{"formula": "interstitial H at the (011) twin boundary in monoclinic HfO2", "case": "charge +1, GB area of 1.13 nm² per solute atom", "xc": "DFT-HSE06", "remark": "not checked against measurements; no finite-size charge correction; the two grains differ in potential", "energy of the solute at its most stable segregation site minus that at an interstitial site in bulk HfO₂ [eV]": -0.37}